| Crystal | Space group | Method | Remark | Energy of mixing from ScInO3 and ScGaO3 in the R-3 structure [meV/atom] |
|---|---|---|---|---|
| rhombohedral Sc₂InGaO₆ | R3 | HSE06 | doubtful: it includes the strain energy of another functional's geometry | 8.514 |